Q: What does B2GP-PLYP-D3(BJ)//ωB97X-D3(BJ) give for the gas-phase dissociative ionization e⁻ + Ti(NHtBu)(OMe)3 → Ti(NHtBu)(OMe)2⁺ + OCH3 + 2 e⁻ (remark: not checked against measurements)?
A: The thermodynamic energy threshold E_thr at 0 K is 10.23 eV.

Q: What does DD-PBE0 on HSE06 geometries give for B on Ga's site next to Fe on Ga's site in wurtzite GaN [P63mc] (charge +1, spin 3, about C1 symmetry, nucleus: N with 3 Ga at 1.93 Å, 3.83 Å from the atom with the most spin) (remark: a state with opposed spins is lower; not HSE06's ground state)?
A: The isotropic part of the nitrogen-14 hyperfine tensor is 4.81 MHz, the dipolar hyperfine coupling T of ¹⁴N (A∥ = A_iso + 2T) is 6.14 MHz, the CQ(¹⁴N) is 4.38 MHz and the spin density integrated over the atom's Voronoi cell is 0.797 electrons.

Task: estimate the HSE06 + one-dimensional multiphonon theory result for Ir on Zr's site in monoclinic ZrO2 [P21/c] (net spin 4 μB at charge +3 and 3 μB at charge +2) (remark: the spin is unsure; the host also self-traps holes; the repulsion is overstated; such values missed their lab check badly, and real capture can be far faster).
Answer: hole capture cross section by direct multiphonon emission at 300 K for the defect in charge state +2 7.1e-23 cm², hole capture cross section by direct multiphonon emission at 450 K for the defect in charge state +2 1.1e-21 cm², direct multiphonon hole capture coefficient at 300 K for the defect in charge state +2 4.5e-16 cm³/s and activation energy of the hole capture cross section near 300 K for charge state +2 0.19 eV

Task: estimate the B2GP-PLYP-D3(BJ)//ωB97X-D3(BJ) result for the gas-phase dissociative ionization e⁻ + Se(NEt2)(OH) → Se(OH)⁺ + NEt2 + 2 e⁻ (remark: not checked against measurements).
Answer: thermodynamic energy threshold E_thr at 0 K 11.32 eV

Q: What does r²SCAN give for an O atom (bonded to 3 Ga; 2.95 Å from the defect) at an O vacancy with one H 2.2 Å away (charge -1; as H on metal; the missing O was bonded to 2 Ga and 1 Zn; the metals nearest to the vacant site are Ga at 1.6 Å, Ga at 1.7 Å, Zn at 2.4 Å, Ga at 3.0 Å and Ga at 3.1 Å) in amorphous Ga-Zn oxide (Ga:Zn = 5:1) (remark: such values missed their lab check; a learned potential made the glass; metals trap two of the electrons)?
A: The C_Q (e²qQ/h) of ¹⁷O is 4.45 MHz and the electric field gradient asymmetry parameter is 0.70.

Task: estimate the rev-vdW-DF2 result for the reaction MoH2Cp2* → MoH2(cyclo[CCHCHCHCH])(Cp)* + H* on Mo(110) precovered with 4.6 H per nm² (surface cell area 1.75 nm²).
Answer: ΔZPE‡ (forward) -0.17 eV

Q: What does ωB97M-V/SMD//B3LYP-D4 give for Si–O bond cleavage in SiF₃-OZr(OH)₃ (zirconium silicate cluster model) by OH⁻ in aqueous solution (associative attack at 1 molar etchant, with 3 more water molecules included explicitly) (remark: this method missed its lab check; includes the metal's uptake of water; the metal may hold too few waters; forms with a further bridge, which can be much lower, were left out)?
A: The ΔG(separated reactants → adduct IM3) at 25 °C is -87.6 kJ mol⁻¹, the fourth transition-state free energy with respect to infinitely separated reactants (silicon–oxygen bond cleavage, 25 °C) is -56.1 kJ mol⁻¹ and the Gibbs energy ΔG of the post-reactive complex relative to the reactants at infinite separation (25 °C) is -88.3 kJ mol⁻¹.

Q: What does r²SCAN give for Na on C's site in 3C-SiC [F-43m] (charge +2, 1 unpaired electron, Na relaxed off the site) (remark: rough, as an atom is too loosely held to be harmonic)?
A: The stretching constant k(Na–Si) for the nearest Si among atoms neighboring Na or its starting site is 8.9 eV/Å², the spring constant for stretching between sodium and the 2nd closest silicon atom adjacent to it or to its initial position is 8.1 eV/Å², the k_stretch(Na–C) for the 2 nearest C neighbouring Na or its starting site is 1.0 eV/Å² and the Na–Si stretching force constant for the 3rd to 4th nearest Si among the neighbors of Na and of its initial site is 4.0 eV/Å².